[r²SCAN] Hf2Ni2Bi (P4/mbm): mean Bader charge on hafnium atoms = 1.52 e, mean Bader charge on nickel atoms = -1.17 e, mean Bader charge on bismuth atoms = -0.71 e